Task: estimate the HSE06 result for Zr substituting for Sc in ScGa2AlN4 (P3m1) (1 in 4) (remark: doubtful).
Answer: net spin moment of the cell 0.500 μB and largest spin moment on one atom 0.088 μB

Q: What does PBEsol give for a (11-20)-oriented surface of rhombohedral Ga2PSb (R3m) (6.1 Å thick layer)?
A: The work function is 4.8 eV.

Task: estimate the PBE result for monoclinic GaAlSb2 (Cm).
Answer: lattice constant a 6.288 Å, lattice constant b 5.585 Å, lattice constant c 6.270 Å, density 5.909 g/cm³, mean distance to the nearest neighbour 2.835 Å and β of the conventional cell 119.7 °

Task: estimate the WC result for monoclinic HfTiO4 (C2/m).
Answer: calculated smallest direct gap 3.473 eV

Task: estimate the PBEsol+SOC result for the (010) surface of NbW (Cmmm) (11.4 Å film).
Answer: calculated band gap 0.0 eV

Q: What does PBE+D3(BJ) give for molybdenum-site iron (next to 6 S) in orthorhombic Mo2S3Se (Pmn2_1) (x_Fe = 25%) (remark: doubtful: the moment doesn't fit the electron count, so bands are partly filled on this k-mesh)?
A: The net spin moment of the cell is 0.655 μB and the largest spin moment on one atom is 0.625 μB.

Task: estimate the PBEsol result for a neutral platinum vacancy (next to 4 Pt and 6 Si) in monoclinic TiPtSi2 (Pm) (32-atom supercell).
Answer: mean outward shift of the defect site's first shell of neighbours -0.073 Å and largest shift of a host atom 0.201 Å

Task: estimate the r2SCAN result for hexagonal InGa3N4 (P6_3mc).
Answer: lattice constant a 6.547 Å and lattice constant c 5.317 Å

Q: What does HSE06@PBE give for rhombohedral InAlO3 (R3c)?
A: The calculated band gap is 4.0 eV.

Task: estimate the rev-vdW-DF2 result for a neutral bismuth-on-lead antisite defect in rhombohedral PbBi2Te4 (R3m) (28-atom supercell).
Answer: mean outward shift of the defect site's first shell of neighbours -0.040 Å and largest shift of a host atom 0.085 Å

Q: What does PBE+D3(BJ) give for a sheet of TiBr3 (R-3) (1 layer)?
A: The mean distance to the nearest neighbour is 2.574 Å, the height between the outermost atoms is 3.027 Å and the lattice constant a is 6.312 Å.

Q: What does LDA give for lithium-site cadmium in orthorhombic Li2SiO3 (Cmc2_1) (substitution level 1/12)?
A: The calculated widest gap near the Fermi level is 3.726 eV and the calculated gap between filled and empty levels is 0.000 eV.

Q: What does PBEsol+D3(BJ) give for a 2D form of monoclinic BiSb3Se2Te4 (Cm) (2-layer-thick film)?
A: The ionization energy is 4.9 eV.

Q: What does PBEsol give for a (10-10)-oriented surface of wurtzite ZnO (P6_3mc) (8.4 Å thick layer)?
A: The mean distance to the nearest neighbour is 1.900 Å, the distance between the film's outermost nuclei is 6.569 Å and the shortest distance between two atoms is 1.844 Å.

Task: estimate the r2SCAN result for MgHgZnTe3 (P3m1) (remark: without LO-TO splitting).
Answer: highest zone-center phonon frequency 261 cm-1

Q: What does revPBE give for a (100)-oriented surface of orthorhombic GaAl4P3As2 (Imm2) (7.9 Å thick layer)?
A: The electron affinity is 4.1 eV.

Task: estimate the PBE result for a sheet of HfVS4 (P2/c) (2 layers).
Answer: density of states within about 0.2 eV of the Fermi level 0.386 states/eV per atom, spin polarisation near the Fermi level 96.17 % and largest spin moment on one atom 1.277 μB

Task: estimate the MACE-MPA-0 (machine-learned potential) result for hexagonal PdAg3 (P-6m2).
Answer: volume 17 Å³/atom

Task: estimate the PBEsol result for monoclinic Ni2Cu3Al5 (Cm).
Answer: density of states within about 0.2 eV of the Fermi level 0.288 states/eV per atom

Task: estimate the PBE+D3(BJ) result for hexagonal WPI (P6_3mc).
Answer: calculated band gap 0.0 eV

Task: estimate the revTPSS result for a (10-10)-oriented surface of wurtzite AlN (8.1 Å thick layer).
Answer: ionization energy 5.6 eV
In experiments on AlN (P63mc), the ionisation energy is 9.5 eV (air-exposed epitaxial film, unchanged after sputter and anneal, synchrotron ARUPS).

Q: What does MACE-MPA-0 (machine-learned potential) give for a neutral carbon vacancy in zinc-blende TiC (in the titanium-rich limit, using a cell of 32 atoms)?
A: The formation energy is 0.1 eV.

Task: estimate the vdW-DF-cx result for a 2D form of rhombohedral In2Te3 (R-3m) (2-layer-thick film).
Answer: work function 5.3 eV

Task: estimate the r2SCAN result for a (100)-oriented surface of orthorhombic Mn2RuPtP2 (Pmn2_1) (5.4 Å thick layer).
Answer: work function 4.6 eV

Q: What does vdW-DF-C09 give for Zr substituting for Nb (8-fold site) in Nb2W2Mo (Cm) (10% Zr)?
A: The density of states within about 0.4 eV of the Fermi level is 0.583 states/eV per atom.

Task: estimate the PBEsol result for trigonal Pb3Si2GeC6 (P31m).
Answer: volume 14 Å³/atom

Q: What does PBEsol give for Si7C (P-43m)?
A: The density of states within about 0.4 eV of the Fermi level is 0.095 states/eV per atom.

Q: What does r2SCAN give for Ga substituting for Cd in ZnCdGeSiO6 (R3) (1 in 4)?
A: The lattice constant a is 4.943 Å, the lattice constant c is 14.45 Å, the mean distance from the doped site to its 6 nearest neighbours is 2.262 Å and the change in volume per atom is -0.220 %.

Q: What does LDA give for a (010)-oriented surface of orthorhombic TiSi (Cmmm) (10.2 Å thick layer)?
A: The surface energy is 1.5 J/m2.

Q: What does PBEsol give for a neutral S-on-Zn antisite (site 5 of 6) in Zn2SSe (P3m1) (36-atom cell)?
A: The mean outward shift of the defect site's first shell of neighbours is 0.100 Å and the largest shift of a host atom is 0.173 Å.

Task: estimate the PBEsol result for trigonal CoIr2Al3 (P-3m1).
Answer: density 11.35 g/cm³, mean distance to the nearest neighbour 2.515 Å, lattice constant a 4.161 Å, lattice constant c 5.115 Å, mean distance from Co to its 8 nearest neighbours 2.541 Å and mean distance from Ir to its 8 nearest neighbours 2.557 Å

Q: What does MACE-MPA-0 (machine-learned potential) give for a neutral Ta vacancy (7-fold site) in Ta3B4 (Immm) (35-atom cell, B-rich)?
A: The formation energy is 1.8 eV.